Crystal & Symmetry & Case & Method & Remark & Result \\
\hline
KCd$_{2}$F$_{5}$ & Immm & neutral cadmium monovacancy, 32-atom simulation cell & r2SCAN+rVV10 & - & total spin magnetic moment of the cell 2 μB; maximum atom-resolved spin moment 0.205 μB \\
Ca$_{2}$CoSi$_{2}$O$_{7}$ & P$\bar{4}$2$_{1}$m & yttrium substituting for calcium, site fraction 1/8 & PBEsol & - & total spin magnetic moment of the cell 11 μB; maximum atom-resolved spin moment 2.258 μB \\
magnesium germanium arsenide & I$\bar{4}$2d & chlorine substituting for arsenic, site fraction 1/16 & r2SCAN & - & total spin magnetic moment of the cell 2.001 μB; maximum atom-resolved spin moment 0.256 μB \\
Ti$_{6}$RuCo$_{3}$Cu$_{2}$ & P4mm & iron substituting for ruthenium, site fraction 1/4 & r2SCAN & doubtful: two programs disagree under PBEsol & total spin magnetic moment of the cell 3.991 μB \\
tetragonal strontium hafnate & - & iridium substituting for strontium, site fraction 1/6 & vdW-DF-C09 & - & total spin magnetic moment of the cell 3 μB; maximum atom-resolved spin moment 2.256 μB \\
Y2Sc3In3N8 & C2/m & Ge substituting for N (site 3 of 5), 1 in 16 & r2SCAN+D3(BJ) & - & total spin magnetic moment of the cell 1 μB; maximum atom-resolved spin moment 0.330 μB \\
NaAgN$_{2}$O$_{4}$ & Fdd2 & neutral nitrogen monovacancy (site 2 of 2), 32-atom simulation cell & r2SCAN & - & total spin magnetic moment of the cell 1 μB; maximum atom-resolved spin moment 0.429 μB \\
FrNa2P & Pmmn & C substituting for P, 1 in 8 & PBEsol & - & total spin magnetic moment of the cell 1.074 μB; maximum atom-resolved spin moment 0.780 μB \\
Y$_{2}$CoS$_{2}$Te$_{2}$O$_{14}$ & P$\bar{1}$ & hafnium substituting for yttrium, site fraction 1/4 & r2SCAN+rVV10 & - & total spin magnetic moment of the cell 5 μB; maximum atom-resolved spin moment 2.629 μB \\
Mg3N2 & Ia-3 & Ni substituting for Mg, 1 in 24 & PBEsol & - & total spin magnetic moment of the cell 2 μB; maximum atom-resolved spin moment 1.235 μB \\
Mg2SiO4 & P-3m1 & Rh substituting for Mg (site 1 of 2), 1 in 12 & PBEsol & - & total spin magnetic moment of the cell 0.999 μB; maximum atom-resolved spin moment 0.805 μB \\
MgGeP2 & I-42d & Ag substituting for Mg, 10% Ag & vdW-DF2 & doubtful: the moment doesn't fit the electron count, so bands are partly filled on this k-mesh & total spin magnetic moment of the cell 0.870 μB; maximum atom-resolved spin moment 0.108 μB \\
triclinic bismuth tantalate & - & nickel substituting for bismuth (site 2 of 2), 25% Ni-doped & rev-vdW-DF2+U & - & total spin magnetic moment of the cell 1 μB; maximum atom-resolved spin moment 1.084 μB \\
Mg3CdZn2O6 & C222 & neutral Zn vacancy, 48-atom cell & r2SCAN+D3(BJ)-ATM & - & total spin magnetic moment of the cell 2 μB; maximum atom-resolved spin moment 0.476 μB \\
Zr$_{3}$GeO$_{8}$ & I$\bar{4}$2m & copper substituting for germanium, site fraction 1/4 & r2SCAN & - & total spin magnetic moment of the cell 3 μB; maximum atom-resolved spin moment 1.083 μB \\
CaMn2NAs & Cmcm & neutral B interstitial, 30-atom cell & BEEF-vdW & - & total spin magnetic moment of the cell 1.015 μB; maximum atom-resolved spin moment 3.142 μB \\
Cs$_{4}$FeO$_{3}$ & P$\bar{1}$ & gold substituting for iron, site fraction 1/4 & PBEsol & - & total spin magnetic moment of the cell 11 μB; maximum atom-resolved spin moment 3.001 μB \\
In$_{6}$AlP$_{2}$As$_{5}$ & Cm & neutral aluminum-on-phosphorus antisite defect (next to 4 In), 42-atom simulation cell & r2SCAN+D4 & doubtful: the moment doesn't fit the electron count, so bands are partly filled on this k-mesh & total spin magnetic moment of the cell 1 μB; maximum atom-resolved spin moment 0.154 μB \\
MnV$_{2}$ZrO$_{6}$ & R3 & neutral hydrogen at an interstitial site, 40-atom simulation cell & PBEsol & - & total spin magnetic moment of the cell 3 μB; maximum atom-resolved spin moment 3.980 μB \\
wolframite-type indium niobate & - & molybdenum substituting for niobium, site fraction 1/4 & PBEsol & - & total spin magnetic moment of the cell 1 μB \\
ordered BaS$_{0.25}$Se$_{0.75}$ & R$\bar{3}$m & neutral barium monovacancy (next to 3 S and 3 Se), 32-atom simulation cell & TASK & - & total spin magnetic moment of the cell 1.988 μB; maximum atom-resolved spin moment 0.196 μB \\
ordered Ga$_{0.625}$Al$_{0.375}$P & Pm & neutral phosphorus monovacancy (site 3 of 8), 32-atom simulation cell & r2SCAN+rVV10 & doubtful & total spin magnetic moment of the cell 0.333 μB; maximum atom-resolved spin moment 0.049 μB \\
Rb2KVOF5 & I4mm & Ba substituting for Rb, 1 in 6 & BLYP & - & total spin magnetic moment of the cell 4 μB; maximum atom-resolved spin moment 1.354 μB \\
cinnabar mercury telluride & - & molybdenum substituting for mercury, site fraction 1/12 & PBEsol+SOC & doubtful: the moment doesn't fit the electron count, so bands are partly filled on this k-mesh & total spin magnetic moment of the cell 2.214 μB; maximum atom-resolved spin moment 1.799 μB; maximum absolute local orbital moment 0.015 μB \\